{"compound": "2H-molybdenum disulphide", "space_group": "P6_3/mmc, #194", "system": "point defect I_S", "method": "DD-RSH-CAM", "distance between I and its nearest neighbor Mo in the 0 charge state [angstrom]": 2.73, "displacement of I from the lattice site in charge state 0 [angstrom]": 0.41, "distance between I and its nearest neighbor Mo in the -1 charge state [angstrom]": 2.82, "displacement of I from the lattice site in charge state -1 [angstrom]": 0.45}